Simulation summary

Pm-3m PrMg(110) on I-42d AgAlTe2(101) / r2SCAN+rVV10 / shortest distance across 2.62 Å / interface dipole -0.642 eV
δ-NbN(100)/monoclinic NdCuS2(110) stack / r2SCAN+rVV10 / shortest distance across 2.47 Å / interface dipole 0.123 eV
bcc Ta(100)/orthorhombic Ag3PS4(110) stack / r2SCAN+rVV10 / shortest distance across 2.39 Å / interface dipole -1.09 eV
hexagonal Mo2GaC(0001)/tetragonal Ba2TiSi2O8(110) stack / r2SCAN+rVV10 / shortest distance across 2.07 Å
fcc Ag(100)/orthorhombic BaZnF4(010) stack, fit 2 / r2SCAN+rVV10 / shortest distance across 2.53 Å / interface dipole 0.722 eV
Fm-3m Pt(110) on Pnma LaAsTe(101), fit 2 / r2SCAN+rVV10 / shortest distance across 2.39 Å / interface dipole 1.51 eV
CsCl-type NdCd(110)/trigonal CaCd2As2(0001) stack / r2SCAN+rVV10 / shortest distance across 2.78 Å / interface dipole -0.384 eV
fcc Au(111)/wolframite InNbO4(010) stack / r2SCAN+rVV10 / shortest distance across 2.47 Å / interface dipole -0.0395 eV
Im-3m Na(100) on P63mc KSnAs(10-10) / r2SCAN+rVV10 / shortest distance across 2.91 Å / interface dipole -0.282 eV
fcc Co(110)/cubic SrZrO3(110) stack / r2SCAN+rVV10 / shortest distance across 1.91 Å / interface dipole 1.32 eV
Pm-3m HfIr3(110) on Cmcm Sr3Sn2O7(100), fit 2 / r2SCAN+rVV10 / shortest distance across 2.19 Å / interface dipole 2.89 eV
fcc Al(110)/cubic Na2Se(110) stack, fit 3 / r2SCAN+rVV10 / shortest distance across 2.56 Å / interface dipole 1.52 eV
fcc Co(111)/hexagonal Cr2AlC(0001) stack / r2SCAN+rVV10 / shortest distance across 2.36 Å / contact potential 0.539 eV
R-3m SrSn2As2(0001) on I4/mmm Ba2ZrO4(001) / r2SCAN+rVV10 / shortest distance across 3.34 Å / interface dipole 0.713 eV
C15 NdMg2(110)/orthorhombic K2PtS2(011) stack / r2SCAN+rVV10 / shortest distance across 2.70 Å / interface dipole 1.58 eV
cubic LaZn(100)/tetragonal ZnGa2S4(100) stack / r2SCAN+rVV10 / shortest distance across 2.87 Å / interface dipole -2.06 eV
TaN(10-10) (P-6m2)/cubic Cs2SnCl6(100) stack / r2SCAN+rVV10 / shortest distance across 3.29 Å / interface dipole 0.210 eV
Fm-3m Au(100) on Fm-3m MgO(100) / r2SCAN+rVV10 / shortest distance across 2.62 Å / interface dipole 1.70 eV
bcc Nb(100)/orthorhombic GeAsSe(001) stack / r2SCAN+rVV10 / shortest distance across 2.48 Å / interface dipole -1.08 eV
cubic TiW(111) [bcc (111)]/monoclinic CaGa4O7(20-1) stack / r2SCAN+rVV10 / shortest distance across 1.95 Å / interface dipole 0.0808 eV
bcc Nb(110)/SiO2(100) (I-42d) stack / r2SCAN+rVV10 / shortest distance across 2.14 Å
P63/mmc CuS(0001) on P-3m1 ZrSe2(0001) / r2SCAN+rVV10 / shortest distance across 2.45 Å
fcc Cu(110)/rhombohedral CaUO4(10-11) stack / r2SCAN+rVV10 / shortest distance across 1.91 Å / interface dipole 0.760 eV
cubic Nb3Pt(110)/rhombohedral RbYS2(10-14) stack / r2SCAN+rVV10 / shortest distance across 2.50 Å / interface dipole 1.13 eV
δ-Ni2Si(100)/CdSb-type ZnAs(100) stack / r2SCAN+rVV10 / shortest distance across 2.28 Å / interface dipole -0.712 eV
fcc Au(111)/trigonal CaCd2P2(10-11) stack, fit 3 / r2SCAN+rVV10 / shortest distance across 2.58 Å / interface dipole 1.61 eV
P63/mmc Ti3Al(0001) on P63/mmc MoSe2(0001) / r2SCAN+rVV10 / shortest distance across 2.51 Å / interface dipole -0.284 eV
ZrSi2-type HfGe2(010)/tetragonal Sr2TiO4(001) stack / r2SCAN+rVV10 / shortest distance across 2.03 Å / interface dipole 2.60 eV
PbFCl-type LaSF(001)/cubic Ge(100) stack / r2SCAN+rVV10 / shortest distance across 2.47 Å / interface dipole -0.276 eV
fcc Al(111)/monoclinic NbAs2(001) stack, fit 4 / r2SCAN+rVV10 / shortest distance across 2.69 Å / contact potential 0.0276 eV
β-Mn-type Mo3Al2C(100)/tetragonal TaAs(001) stack / r2SCAN+rVV10 / shortest distance across 2.10 Å / contact potential -0.0448 eV
hexagonal WB2(0001)/rhombohedral MgTiO3(0001) stack / r2SCAN+rVV10 / shortest distance across 2.11 Å / interface dipole 2.82 eV